First-principles data

fluorinated bixbyite-type In$_2$O$_3$(111) with a bridging F density of 3.4 nm⁻², recoil ejection of F from the surface, F recoil perpendicular to and away from the surface, site 0.32 Å below the outermost atom, 3 F–In surface bonds, cell area 1.78 nm², 0 K
functional: r²SCAN molecular dynamics
remark: not checked against measurements
outward kinetic energy of the emitted fluorine atom far from the surface, estimated for a recoil of 6.236 eV: 0.28 eV
outward kinetic energy of the emitted fluorine atom far from the surface, estimated for a recoil of 8.371 eV: 2.42 eV

amorphous In-Zn oxide (In:Zn = 1:5), O atom (bonded to 4 Zn; 2.69 Å from the defect) at an O vacancy (charge +2; the missing O was bonded to 4 Zn; nearest metals Zn at 1.9 Å, Zn at 2.0 Å, Zn at 2.1 Å, Zn at 2.9 Å and Zn at 3.3 Å)
functional: r²SCAN
remark: not checked against measurements; a learned potential made the glass; without the cell's charged background, about 0.2 eV higher per unit of positive charge; with the core hole its sign may differ
O 1s binding energy shift without final-state effects, relative to the O average in the defect-free film: 0.54 eV
change in the atom's initial-state O 1s binding energy on introducing the defect: 0.18 eV

solid Mg(C9H15BN)2 (C9H15BN has SMILES CC1=CB(N(C)C)C=C(C)[CH-]1), molecular solid, space group: P21/c, formula units per primitive cell: 2
functional: rev-vdW-DF2
ρ: 1.107 g cm⁻³
unique-axis length: 10.700 Å
wavenumber of the softest optical mode at Γ: 29 cm⁻¹

galena (PbS) in Fm$\bar{3}$m, As$_{\mathrm{S}}$, Δμ$_i$ = 0 for all elements, relative to the elemental phases
functional: HSE
remark: not checked against measurements
defect formation enthalpy with the Fermi energy at midgap: 1.35 eV
energetically most favorable charge state, Fermi level halfway between VBM and CBM: -1 e
ΔE$_f$(q = -1) with the Fermi energy at the VBM: 1.76 eV

lone W adatom on stepped Mg(0001) at the B step (triangular microfacet)
functional: transition-state theory on RPBE with r²SCAN+rVV10's prefactor
remark: the same calculation in r2SCAN+rVV10 missed its lab check on barriers; the adatom is metastable, as it's lower once it enters or rearranges the surface; functionals disagree on its spin; the prefactor is assumed, and may be tenfold off; only a scale, as the barrier is under 3 kT
interlayer mass-transport rate per path, exchange mechanism, downward, at 25 °C: 5.6e+11 s⁻¹
interlayer mass-transport rate per path, exchange mechanism, downward, at 100 °C: 6.5e+11 s⁻¹
interlayer mass-transport rate per path, exchange mechanism, downward, at 250 °C: 7.7e+11 s⁻¹
interlayer mass-transport rate per path, exchange mechanism, downward, at 400 °C: 8.4e+11 s⁻¹

CO on clean Ru(10$\bar{1}$0), non-dissociative adsorption, θ = 1.09 nm⁻²
functional: vdW-DF2
remark: the same calculation in r2SCAN+rVV10 missed its lab check
ΔE$_{ads}$ (negative means binding): -1.69 eV

the reaction 5 Mo(CO)6(g) + 6 SiH2I2(g) → Mo5Si3(s) + 3 SiI4(g) + 30 CO(g) + 6 H2(g)
functional: ωB97M(2) with measured sublimation enthalpies and rev-vdW-DF2's formation energy of the solid
remark: the same calculation in ωB97M-V missed its lab check
reaction enthalpy at 298 K: 11.67 eV

amorphous InGaZnO4 (cooled at 3 K/ps), Zn atom (bonded to 4 O; 2.47 Å from the defect) at interstitial H (charge -1; as H on metal; nearest metals In at 1.8 Å, Zn at 2.5 Å, Ga at 2.9 Å, In at 3.1 Å and Ga at 3.1 Å)
functional: HSE06 on r²SCAN geometries
remark: such values missed their lab check; a learned potential made the glass; usually not the lowest form at this charge; includes a lasting rearrangement of the glass; the sign means little, as η is near 1
electric quadrupole interaction constant C_Q(⁶⁷Zn): 24.1 MHz